Calculated properties

single W adatom on Cu(111) with 0.25 ML Au substituted into the top layer | r2SCAN+rVV10 (remark: the added element's arrangement is assumed) | nearest-neighbour distance to Cu at the preferred adsorption site 2.42 Å | adatom height at the lowest-energy site, relative to the outermost atom of the clean surface 1.68 Å | Bader charge q in the most favorable site 0.44 e | Hirshfeld spin moment (absolute value) of the adsorbed atom at its global-minimum adsorption site 3.57 μ_B